Formula & Functional & Remark & Thermochemical threshold Eth(0 K) [eV] \\
\hline
gas-phase dissociative ionization e⁻ + BEt2Cl → BEt2⁺ + Cl + 2 e⁻ & PBE0-D3(BJ)//ωB97X-D3(BJ) & not checked against measurements & 11.21 \\
gas-phase ion-pair dissociation e⁻ + ZrHCl → ZrH⁺ + Cl⁻ + e⁻ & PBE0-D3(BJ)//ωB97X-D3(BJ) & not checked against measurements & 8.29 \\
the gas-phase dissociative electron attachment e⁻ + ZnCl(OAc) → Zn(OAc) + Cl⁻ & PBE0-D3(BJ)//ωB97X-D3(BJ) & not checked against measurements & 0.86 \\
gas-phase dissociative ionization e⁻ + MoO2Cl(OEt) → MoO2Cl + OEt⁺ (rearranged) + 2 e⁻ & B2GP-PLYP-D3(BJ)//ωB97X-D3(BJ) & not checked against measurements & 10.68 \\
electron-impact dissociative attachment of GaH₂I gas forming GaHI and H⁻ & ωB97M-V//ωB97X-D3(BJ) & not checked against measurements & 2.48 \\
gas-phase dissociative ionization e⁻ + SnMe3(OH) → SnMe3⁺ + OH + 2 e⁻ & PBE0-D3(BJ)//ωB97X-D3(BJ) & not checked against measurements & 10.23 \\
gas-phase ion-pair dissociation e⁻ + HfCl₂(OH) → HfCl(OH)⁺ + Cl⁻ + e⁻ & PBE0-D3(BJ)//ωB97X-D3(BJ) & not checked against measurements & 8.63 \\
gas-phase dissociative ionization e⁻ + InMe2(OAc) → InMe2 + OAc⁺ (rearranged) + 2 e⁻ & PBE0-D3(BJ)//ωB97X-D3(BJ) & not checked against measurements & 12.22 \\
gas-phase dissociative ionization e⁻ + InH(OtBu) → In(OtBu) + H⁺ + 2 e⁻ & PBE0-D3(BJ)//ωB97X-D3(BJ) & not checked against measurements & 14.53 \\
process MoOClBr(g) + e⁻ → MoOCl(g) + Br⁺(g) + 2e⁻ & CCSD(T)//ωB97X-D3(BJ) & not checked against measurements; some of this molecule's thresholds have a large triples correction & 15.41 \\
the gas-phase dissociative electron attachment e⁻ + SiMe(OEt)3 → Si(OEt)3⁻ + CH3 & PBE0-D3(BJ)//ωB97X-D3(BJ) & not checked against measurements & 2.65 \\
Se⁻ + H channel of DEA to gaseous SeH & PBE0-D3(BJ)//ωB97X-D3(BJ) & not checked against measurements & 1.18 \\
the gas-phase dissociative ionization e⁻ + SiCpF2 → SiCpF⁺ + F + 2 e⁻ & ωB97M-V//ωB97X-D3(BJ) & not checked against measurements & 12.43 \\
gas-phase ion-pair formation e⁻ + OsCp2 → OsCp⁺ + Cp⁻ + e⁻ & ωB97M-V//ωB97X-D3(BJ) & not checked against measurements & 11.04 \\
gas-phase dissociative ionization e⁻ + TiCpMe3 → TiCpMe2⁺ + CH3 + 2 e⁻ & PBE0-D3(BJ)//ωB97X-D3(BJ) & not checked against measurements & 8.91 \\
reaction WBr₃(g) + e⁻ → WBr₂⁺(g) + Br(g) + 2e⁻ & CCSD(T)//ωB97X-D3(BJ) & not checked against measurements & 11.57 \\
gas-phase dissociative electron attachment e⁻ + As(OEt)2 → As(OEt)⁻ + OEt & PBE0-D3(BJ)//ωB97X-D3(BJ) & not checked against measurements; a structure keeps a stray imaginary mode & 2.01 \\
gas-phase ion-pair formation e⁻ + BCl(OiPr) → BCl⁻ + OiPr⁺ (rearranged) + e⁻ & ωB97M-V//ωB97X-D3(BJ) & not checked against measurements & 9.79 \\
electron-induced heterolysis Rh(CO)(NO) → Rh(CO)⁺ + NO⁻ in the gas phase & r2SCAN-D4//ωB97X-D3(BJ) & not checked against measurements & 10.55 \\
the gas-phase dissociative electron attachment e⁻ + Si(NMe2)2(OH) → Si(NMe2)(OH) + NMe2⁻ & B2GP-PLYP-D3(BJ)//ωB97X-D3(BJ) & not checked against measurements & 1.42 \\
the gas-phase dissociative electron attachment e⁻ + GeMe3Et → GeMe3⁻ + C2H5 & B2GP-PLYP-D3(BJ)//ωB97X-D3(BJ) & not checked against measurements & 2.09 \\
gas-phase dissociative electron attachment e⁻ + Ta(SiMe3)Cl4 → TaCl4 + SiMe3⁻ & B2GP-PLYP-D3(BJ)//ωB97X-D3(BJ) & not checked against measurements & 1.52 \\
gas-phase dissociative electron attachment e⁻ + MoO2Cl(NEtMe) → MoOCl(NEtMe)⁻ + O & ωB97M-V//ωB97X-D3(BJ) & not checked against measurements & 4.85 \\
process HfCl(NH₂)(g) + e⁻ → Hf(NH₂)(g) + Cl⁺(g) + 2e⁻ & ωB97M-V//ωB97X-D3(BJ) & not checked against measurements; the spin-orbit correction may lower a closed shell slightly too much & 18.20 \\